Nb4TaC5 [Immm, orthorhombic]; r2SCAN; free-carrier plasma frequency: 7.30 eV; root-mean-square Fermi velocity: 8.18 ×10⁵ m/s; product of electrical resistivity ρ and carrier mean free path λ: 7.74 ×10⁻¹⁶ Ω m²; minimum plasma frequency: 7.08 eV; ħω_p (max): 7.62 eV; resistivity–mean free path product along the best axis: 7.05 ×10⁻¹⁶ Ω m²